Simulation summary

| Formula | Space group | Method | Net moment [μB per atom] |
|---|---|---|---|
| TlCe(SO4)2 | No. 166 | r2SCAN+U | 0.1 |
| YbTe3O8 | No. 2 | r²SCAN | 0.0 |